LaIn$_2$AlSe$_6$ (C2/c) by r2SCAN+rVV10 shifted to the HSE06 gap => long-wavelength refractive index 2.62, high-frequency dielectric constant 6.86, index of refraction at 589 nm 2.95, long-wavelength birefringence 0.060, birefringence value (Δn) at λ = 589 nm 0.169, direct optical absorption onset E$_{onset}$ at 1 μm⁻¹ 2.26 eV
CsTe$_4$ (P2$_1$/c) by r2SCAN+rVV10 shifted to the HSE06 gap => long-wavelength refractive index 3.63, high-frequency dielectric constant 13.1, index of refraction at 589 nm 4.08, long-wavelength birefringence 1.189, birefringence value (Δn) at λ = 589 nm 2.008, direct optical absorption onset E$_{onset}$ at 1 μm⁻¹ 1.09 eV